First-principles data

Task: estimate the G0W0@ωB97X-D3(BJ)//ωB97X-D3(BJ) result for gaseous CoCp(CO)(NCMe) (name: (acetonitrile)(carbonyl)(cyclopentadienyl)cobalt) (remark: not checked against measurements; a ground state's spin is unsure).
Answer: binding energy of occupied level 1 (counted from the highest, with levels of like energy grouped) 5.9 eV, binding energy of occupied level 2 (counted from the highest, with levels of like energy grouped) 6.3 eV, binding energy of occupied level 3 (counted from the highest, with levels of like energy grouped) 6.9 eV, binding energy of occupied level 4 (counted from the highest, with levels of like energy grouped) 8.3 eV, binding energy of occupied level 5 (counted from the highest, with levels of like energy grouped) 8.4 eV and binding energy of occupied level 6 (counted from the highest, with levels of like energy grouped) 8.8 eV

Q: What does G0W0@ωB97X-D3(BJ)//ωB97X-D3(BJ) give for gaseous Te(tBu)2 (name: bis(tert-butyl)tellurium)?
A: The binding energy of occupied level 1 (counted from the highest, with levels of like energy grouped) is 7.4 eV.

Task: estimate the G0W0@ωB97X-D3(BJ)//ωB97X-D3(BJ) result for gaseous La(NCO)3 (name: tris(isocyanato)lanthanum) (remark: not checked against measurements).
Answer: binding energy of occupied level 1 (counted from the highest, with levels of like energy grouped) 10.8 eV, binding energy of occupied level 2 (counted from the highest, with levels of like energy grouped) 11.0 eV, binding energy of occupied level 3 (counted from the highest, with levels of like energy grouped) 14.7 eV, binding energy of occupied level 4 (counted from the highest, with levels of like energy grouped) 15.4 eV, binding energy of occupied level 5 (counted from the highest, with levels of like energy grouped) 15.5 eV and binding energy of occupied level 6 (counted from the highest, with levels of like energy grouped) 17.2 eV

Q: What does G0W0@ωB97X-D3(BJ)//ωB97X-D3(BJ) give for gaseous SnMeF3 (name: trifluoro(methyl)tin)?
A: The binding energy of occupied level 1 (counted from the highest, with levels of like energy grouped) is 13.0 eV.

Task: estimate the G0W0@ωB97X-D3(BJ)//ωB97X-D3(BJ) result for gaseous HfCl2(NH2) (name: amidodichlorohafnium) (remark: not checked against measurements).
Answer: binding energy of occupied level 1 (counted from the highest, with levels of like energy grouped) 7.3 eV, binding energy of occupied level 2 (counted from the highest, with levels of like energy grouped) 10.6 eV, binding energy of occupied level 3 (counted from the highest, with levels of like energy grouped) 12.1 eV, binding energy of occupied level 4 (counted from the highest, with levels of like energy grouped) 12.2 eV, binding energy of occupied level 5 (counted from the highest, with levels of like energy grouped) 12.7 eV and binding energy of occupied level 6 (counted from the highest, with levels of like energy grouped) 13.3 eV

Task: estimate the G0W0@ωB97X-D3(BJ)//ωB97X-D3(BJ) result for gaseous InMe(OH) (name: hydroxo(methyl)indium) (remark: not checked against measurements).
Answer: binding energy of occupied level 1 (counted from the highest, with levels of like energy grouped) 7.7 eV, binding energy of occupied level 2 (counted from the highest, with levels of like energy grouped) 10.0 eV, binding energy of occupied level 3 (counted from the highest, with levels of like energy grouped) 10.6 eV, binding energy of occupied level 4 (counted from the highest, with levels of like energy grouped) 10.8 eV, binding energy of occupied level 5 (counted from the highest, with levels of like energy grouped) 11.8 eV and binding energy of occupied level 6 (counted from the highest, with levels of like energy grouped) 12.6 eV

Task: estimate the G0W0@ωB97X-D3(BJ)//ωB97X-D3(BJ) result for gaseous Si(nPr) (name: propylsilicon) (remark: not checked against measurements).
Answer: binding energy of occupied level 1 (counted from the highest, with levels of like energy grouped) 7.1 eV, binding energy of occupied level 2 (counted from the highest, with levels of like energy grouped) 9.2 eV, binding energy of occupied level 3 (counted from the highest, with levels of like energy grouped) 9.6 eV, binding energy of occupied level 4 (counted from the highest, with levels of like energy grouped) 12.4 eV, binding energy of occupied level 5 (counted from the highest, with levels of like energy grouped) 12.4 eV and binding energy of occupied level 6 (counted from the highest, with levels of like energy grouped) 12.9 eV

Q: What does G0W0@ωB97X-D3(BJ)//ωB97X-D3(BJ) give for gaseous SiH2(py) (name: dihydrido(pyridine)silicon)?
A: The binding energy of occupied level 1 (counted from the highest, with levels of like energy grouped) is 7.0 eV, the binding energy of occupied level 2 (counted from the highest, with levels of like energy grouped) is 10.5 eV, the binding energy of occupied level 3 (counted from the highest, with levels of like energy grouped) is 10.6 eV, the binding energy of occupied level 4 (counted from the highest, with levels of like energy grouped) is 11.6 eV, the binding energy of occupied level 5 (counted from the highest, with levels of like energy grouped) is 12.2 eV and the binding energy of occupied level 6 (counted from the highest, with levels of like energy grouped) is 14.0 eV.

Task: estimate the G0W0@ωB97X-D3(BJ)//ωB97X-D3(BJ) result for gaseous Ti(C5Me5)(OMe)2 (name: dimethoxo(pentamethylcyclopentadienyl)titanium) (remark: not checked against measurements).
Answer: binding energy of occupied level 1 (counted from the highest, with levels of like energy grouped) 6.3 eV, binding energy of occupied level 2 (counted from the highest, with levels of like energy grouped) 7.9 eV, binding energy of occupied level 3 (counted from the highest, with levels of like energy grouped) 8.1 eV, binding energy of occupied level 4 (counted from the highest, with levels of like energy grouped) 9.6 eV, binding energy of occupied level 5 (counted from the highest, with levels of like energy grouped) 10.0 eV and binding energy of occupied level 6 (counted from the highest, with levels of like energy grouped) 10.4 eV

Q: What does G0W0@ωB97X-D3(BJ)//ωB97X-D3(BJ) give for gaseous P(CF3)3 (name: tris(trifluoromethyl)phosphine)?
A: The binding energy of occupied level 1 (counted from the highest, with levels of like energy grouped) is 11.8 eV, the binding energy of occupied level 2 (counted from the highest, with levels of like energy grouped) is 13.6 eV, the binding energy of occupied level 3 (counted from the highest, with levels of like energy grouped) is 16.0 eV, the binding energy of occupied level 4 (counted from the highest, with levels of like energy grouped) is 16.3 eV, the binding energy of occupied level 5 (counted from the highest, with levels of like energy grouped) is 16.7 eV and the binding energy of occupied level 6 (counted from the highest, with levels of like energy grouped) is 17.5 eV.

Q: What does G0W0@ωB97X-D3(BJ)//ωB97X-D3(BJ) give for gaseous Ir(CO)(NH3) (name: ammine(carbonyl)iridium) (remark: not checked against measurements)?
A: The binding energy of occupied level 1 (counted from the highest, with levels of like energy grouped) is 7.2 eV, the binding energy of occupied level 2 (counted from the highest, with levels of like energy grouped) is 7.6 eV, the binding energy of occupied level 3 (counted from the highest, with levels of like energy grouped) is 8.0 eV, the binding energy of occupied level 4 (counted from the highest, with levels of like energy grouped) is 8.1 eV, the binding energy of occupied level 5 (counted from the highest, with levels of like energy grouped) is 8.2 eV and the binding energy of occupied level 6 (counted from the highest, with levels of like energy grouped) is 8.7 eV.

Task: estimate the G0W0@ωB97X-D3(BJ)//ωB97X-D3(BJ) result for gaseous MoCpBr (name: bromo(cyclopentadienyl)molybdenum) (remark: not checked against measurements).
Answer: binding energy of occupied level 1 (counted from the highest, with levels of like energy grouped) 6.6 eV, binding energy of occupied level 2 (counted from the highest, with levels of like energy grouped) 7.4 eV, binding energy of occupied level 3 (counted from the highest, with levels of like energy grouped) 7.5 eV, binding energy of occupied level 4 (counted from the highest, with levels of like energy grouped) 7.7 eV, binding energy of occupied level 5 (counted from the highest, with levels of like energy grouped) 9.9 eV and binding energy of occupied level 6 (counted from the highest, with levels of like energy grouped) 10.5 eV